Computed values

Formula, Space group, System, Method, Remark, Result
perovskite polymorph of KTaO3, -, "(001) epilayer with -1% biaxial strain, sp. gr. P4mm, pseudocubic a ≤ b", LDA, the same calculation in PBEsol on the r2SCAN+rVV10 structure missed its lab check, optical dielectric constant ε_opt (E ∥ a) 5.43; optical dielectric constant along the b axis 5.43; c-axis electronic dielectric constant 5.43
hexagonal La2O3, P-3m1, Rh on La's site, HSE06, -, "zero-phonon energy for hole capture at a centre of charge -2 2.96 eV; relaxation energy for hole capture in charge state -2 1.00 eV; mean phonon energy Eph for capture of a hole by the -2 charge state 56 meV; lower bound on the HR factor for hole capture at charge -2 17.8; classical barrier height Eb for nonradiative h⁺ capture at q = -2 0.96 eV; Eem (radiative h⁺ capture, initial charge -2) 1.96 eV"
SiC, P63mc, "interstitial H at the Si core of the Frank partial of vacancy type, 4H polytype, Burgers vector 1/4[0001], line along ⟨11-20⟩, fault plane (0001), lowest core structure found, one defect per 12.3 Å of line", r2SCAN, -, "shortest bond length of H at the dislocation core in the +1 charge state 1.53 Å; Löwdin atomic charge of H at the dislocation core (defect charge state +1) -0.16 e; distance of the lowest-energy site from the dislocation core centre, charge state +1 2.4 Å; excess Voronoi volume of its most stable site in the clean dislocation core, for charge state +1 6.2 %"
monoclinic HfO2, P21/c, "Ni on Hf's site, charge -1, spin 1/2, about C1 symmetry, nucleus: Ni with 6 O at 1.86 to 2.22 Å, part of the defect and with the most spin", DD-PBE0 on HSE06 geometries, the ground state is unsure, site spin magnetisation (Voronoi-cell integration) 0.991 electrons
dissociation of adsorbed Mo(NH3)Cl2 into adsorbed Mo(NH3)Cl and Cl on Mo/N-terminated β-Mo2N(001), -, -, rev-vdW-DF2, this method missed its lab check, activation energy from the adsorbed reactant 0.45 eV
reaction (Cp)* → cyclo[CCHCHCHCH]* + H* on N-terminated ε-TaN(10-11), -, -, harmonic transition-state theory on RPBE//rev-vdW-DF2, -, "log10(k1/s⁻¹), forward step, T = 200 °C 5.7; log10(k1/s⁻¹), forward step, T = 300 °C 7.1; log10(k1/s⁻¹), forward step, T = 400 °C 8.0; lg(k_rev/s⁻¹) at 300 °C, site-normalised, unit coverages -0.6"
tantalum cluster (n = 3) on a bare TiN(111) substrate with an titanium-terminated surface, -, "most stable structure located, not reacted with the substrate", r2SCAN+rVV10, this method missed its lab check; the slab's magnetism may be an artefact, "energy per atom above the bulk-metal reference 1.33 eV; average binding energy per atom of the supported cluster, free-atom reference (positive = bound) 6.97 eV"
clean Ag(111) slab, -, "etch step HF(g) → F (on 1 Ag) + H (on 3 Ag) (HF breaking its H-F bond), A = 1.15 nm² per surface cell", RPBE//r2SCAN+rVV10, not checked against measurements, E_ads of the reactant prior to reaction (more negative = stronger binding) 0.02 eV; product energy with respect to the separated reactants 1.08 eV
gaseous Ir(thd), -, "name: (2,2,6,6-tetramethyl-3,5-heptanedionato)iridium", ωB97X-D3(BJ), -, iridium–oxygen distance (centre to ligand) 1.913 Å; θ_O-Ir-O 101 °
gas-phase ion-pair formation e⁻ + Hf(SiMe3)(OMe)3 → Hf(OMe)3⁺ + SiMe3⁻ + e⁻, -, -, B2GP-PLYP-D3(BJ)//ωB97X-D3(BJ), not checked against measurements, reaction threshold energy from thermochemistry at 0 K 8.00 eV
gas-phase reaction Hf(MeCp)2(CH3)2 + SiH3NHSiH3 → Hf(N(SiH3)2)(MeCp)2(CH3) + CH4, -, second reactant: a molecular model of an imide bridge; surface modeled: silicon nitride, ωB97M-V//ωB97X-D3(BJ), not checked against measurements, H(TS) − H(separated reactants) at 298 K on the singlet (S = 0) surface 56.0 kJ/mol
a-In-Ga-Zn-O (In:Ga:Zn = 3:1:2) containing an F_i defect, -, "site of a threefold-coordinated fluoride anion at charge -1, F–Zn distances of 1.93, 2.09 and 2.16 Å, Fermi energy at the conduction band edge, with respect to ½F2", DD-PBE0, a learned potential made the glass; not checked against measurements; one site in one model; includes a lasting rearrangement of the glass, formation energy at charge -1 -3.66 eV
polar orthorhombic (Pca21) HfO2 with Ce on 6.25% of the cation sites, -, "clamped to the polar phase's (111) plane at +3% biaxial strain, in its own lowest orientation, one quasi-random Hf30Ce2O64 cell", LDA, not checked against measurements, short lattice constant of the pseudocubic cell 5.074 Å; intermediate pseudo-cubic cell parameter 5.076 Å; maximum pseudocubic lattice parameter 5.265 Å
hexagonal boron nitride, -, "interstitial Cl atom, under the most favourable growth conditions for the dopant, Δμ_Cl = -1.2 eV relative to the elemental phase", r2SCAN+rVV10 with HSE06 band edges, a lower state may be missing; not converged with the cell's size; not checked against measurements, "formation energy (charge +1, Fermi level at VBM) 3.17 eV; formation energy (charge 0, Fermi level at VBM) 4.34 eV; formation energy (charge -1, Fermi level at VBM) 6.27 eV; formation energy for EF in the middle of the band gap 3.51 eV"
beta-Ga2O3, C2/m, "Br migration by the interstitial mechanism, path: the lowest for long-range travel along one line, charge +1", r2SCAN, not checked against measurements, "lowest principal component of the activation elastic dipole tensor, transition state minus the orientation average of the ground state (positive if the crystal expands) -9.8 eV; ΔP2 (ΔP1 ≤ ΔP2 ≤ ΔP3), principal values of the saddle-point elastic dipole minus the orientation-averaged ground-state dipole, positive = expansive -5.2 eV; ΔP_max, largest principal elastic dipole of the transition state after subtracting the orientation-averaged ground-state dipole (positive for dilatation of the crystal) 3.6 eV"
Sc(acac)3 adsorbed on Sc/Si-terminated ScSi(010) (axes c < a < b), -, acac: acetylacetonate, rev-vdW-DF2, this method missed its lab check; the program warned about an electronic state, "adsorption energy (negative values indicate binding) -5.42 eV; formation energy taking Sc(s), CH4(g), H2O(g) and H2(g) as the reference states 4.66 eV"